DFT results

Calculations on a Ga atom (bonded to 4 O at 1.81 to 1.88 Å) in amorphous Ga-Zn oxide (Ga:Zn = 1:2) (defect-free, quenched sample 7) with LAK on r2SCAN geometries (remark: such values missed their lab check; a learned potential made the glass) yield a quadrupole coupling C_Q of ⁷¹Ga of -14.3 MHz.